Simulation summary

We ran PBEsol on ZrTa3C2 in C2/m and found that its formation energy is -0.61 eV/atom.